Formula	Symmetry	Theory	net spin moment [μB/atom]
CuCdAlS3	No. 20	r²SCAN+rVV10	0.00
Cu16Mg7PdGe8Te32	No. 121	r²SCAN+rVV10	0.00
In18Mo2TeO36	No. 147	hybrid DFT (HSE06)	0.00
Ca2Au9Zn3	No. 21	DFT (r2SCAN)	0.00